First-principles data

reaction NiCp2(g) + 5 H2(g) → Ni(s) + 5 C2H4(g)
functional: r2SCAN+rVV10//rev-vdW-DF2
remark: this method missed its lab check, putting depositions too far uphill
electronic reaction energy: -0.98 eV
reaction free energy with each gas at 1 bar (200 °C): -0.37 eV
reaction free energy with each gas at 1 bar (300 °C): -0.39 eV
reaction free energy with each gas at 1 bar (400 °C): -0.39 eV

reaction Ir(acac)3(g) + 9 O3(g) → Ir(s) + 15 CO(g) + 21/2 H2(g) + 9 O2(g), acac: acetylacetonate
functional: optB88-vdW//rev-vdW-DF2
remark: this method missed its lab check, putting depositions too far uphill
electronic reaction energy: -10.94 eV
reaction free energy with each gas at 1 bar (200 °C): -30.87 eV
reaction free energy with each gas at 1 bar (300 °C): -34.42 eV
reaction free energy with each gas at 1 bar (400 °C): -37.96 eV

reaction Mo(PhMe)2(g) + 20 CH3CH(CH3)OH(g) → Mo(s) + 20 CH3C(CH3)O(g) + 14 CH4(g)
functional: rev-vdW-DF2
remark: this method missed its lab check, putting depositions too far uphill
electronic reaction energy: -0.44 eV
reaction free energy with each gas at 1 bar (200 °C): -13.21 eV
reaction free energy with each gas at 1 bar (300 °C): -15.46 eV
reaction free energy with each gas at 1 bar (400 °C): -17.71 eV